Calculations on the (110) surface of Pd2Cu2Sn [C2/m] (10.1 Å film) with DFT-r2SCAN yield a surface energy of 1.47 J/m².

Calculations on a neutral native antimony interstitial (Sb_i) in La2Pd4AuSb3 [P-4m2] (30 atoms/cell) with DFT-r2SCAN yield a density of states within about 0.4 eV of the Fermi level of 0.420 states/eV per atom.

Calculations on TiNb [P4/mmm] with DFT-HSE06 yield a computed band gap of 0.00 eV.

With PET-MAD-S 1.6 (machine-learned potential), we obtain for Tl3SeF [P21/m] a formation energy of -1.01 eV per atom.

Calculations on a (010) slab of ordered In0.5Al0.5S [Ima2] (13.5 Å thick) with DFT-HSE06 yield a mean distance to the nearest neighbour of 2.350 Å, a distance between the film's outermost nuclei of 12.00 Å and a shortest distance between two atoms of 2.131 Å.

Calculations on Na substituting for In in rock-salt InAs [Fm-3m] (1 in 16) with DFT-PBEsol yield a lattice constant a of 5.662 Å, a mean distance from the doped site to its 6 nearest neighbours of 2.985 Å and a change in volume per atom of 0.303 %.

With PET-OMat-S (machine-learned potential), we obtain for Ni3CuAl3 [R3m] a shear modulus (Hill average) of 53.54 GPa, a Young's modulus (Hill average) of 141.1 GPa, an elastic constant C11 of 185.0 GPa, an elastic constant C12 of 100.4 GPa, an elastic constant C13 of 83.77 GPa and an elastic constant C33 of 264.0 GPa.

Calculations on Ca2AuBi [Fm-3m] with DFT-r2SCAN yield a formation energy of -0.93 eV per atom.

With AM05, we obtain for Bi substituting for Sn in Sr2SnO4 [Cmce] (1 in 4) (remark: doubtful: it includes the strain energy of another functional's geometry) a substitution energy of 2.98 eV.

With DFT-r2SCAN, we obtain for a neutral missing nitrogen atom (VN) (site 8 of 8) in ordered Sc0.5In0.125Ga0.375N [P3m1] (48 atoms/cell) a net spin moment of the cell of 1 μB and a largest spin moment on one atom of 0.072 μB.

With vdW-DF-C09, we obtain for Pt substituting for Ir (site 2 of 2) in Mg3IrO6 [R-3] (1 in 4) (remark: not the ground state; doubtful: it includes the strain energy of another functional's geometry) a substitution energy of 1.21 eV.

Calculations on the (010) surface of Nb11Mo [Cmmm] (20.8 Å film) with DFT-r2SCAN yield a density of states within about 0.2 eV of the Fermi level of 1.304 states/eV per atom.

Calculations on a zirconium-on-uranium substitution (ZrU) in UReB3 [P63/mmc] (1 of 6 replaced) with DFT-r2SCAN yield a density of states within about 0.4 eV of the Fermi level of 0.504 states/eV per atom.

Calculations on a (10-10) slab of Mn3Cu4Ge2 [P-62m] (6.0 Å thick) with DFT-r2SCAN yield a density of states within about 0.2 eV of the Fermi level of 0.453 states/eV per atom, a spin polarisation near the Fermi level of -22.86 % and a largest spin moment on one atom of 4.055 μB.

Calculations on neutral antisite rhodium on the iridium sublattice (RhIr) (site 1 of 2) in MoIr6Rh [P-6m2] (24 atoms/cell) with DFT-HSE06 yield a density of states within about 0.4 eV of the Fermi level of 0.792 states/eV per atom.

With DFT-HSE06, we obtain for D019 Ni3In a magnetic moment of 0.40 μB per atom.

Calculations on a neutral missing germanium atom (VGe) (site 3 of 5) in ordered Sn0.25Ge0.625Si0.125 [Pmm2] (32 atoms/cell) with DFT (LDA) yield a computed gap between filled and empty levels of 0.000 eV.

Calculations on an indium-on-molybdenum substitution (InMo) in W2MoAl3N6 [P3m1] (1 of 4 replaced) with DFT-r2SCAN yield a substitution energy of 2.57 eV.

Calculations on the (100) surface of Sr2GdO4 [Pbam] (6.1 Å film) with DFT-PBEsol yield a mean distance to the nearest neighbour of 2.259 Å, a distance between the film's outermost nuclei of 5.070 Å and a shortest distance between two atoms of 2.120 Å.

With MGGAC, we obtain for a (11-20) slab of La2AgIn3 [P3m1] (9.8 Å thick) a work function of 3.81 eV.

With DFT-r2SCAN, we obtain for Y8C4Bi [C2/m] a volume of 22.2 Å³ per atom.

Calculations on an indium-on-aluminum substitution (InAl) (site 6 of 7) in Al7P5As2 [Cm] (1 of 21 replaced) with DFT-HSE06 (remark: doubtful: it includes the strain energy of another functional's geometry) yield a substitution energy of 0.83 eV.

Calculations on a chlorine-on-tellurium substitution (ClTe) (next to 1 Ti and 2 Zr) in a sheet of ordered Zr0.75Ti0.25Te2 (1 of 24 replaced) with DFT-HSE06 (remark: doubtful: it includes the strain energy of another functional's geometry) yield a substitution energy of -0.94 eV.

With r2SCAN+rVV10, we obtain for a neutral As-on-P antisite in InAl3P2As2 [P-4m2] (32-atom cell, from the pure elements) a formation energy of 0.20 eV.